First-principles data

SmTbY2N4 in P2/m, #10 by HSE06 (remark: 4f levels left out) -> computed band gap 0.88 eV
SrZnSi in P6_3/mmc, #194 by HSE06 -> computed band gap 0.00 eV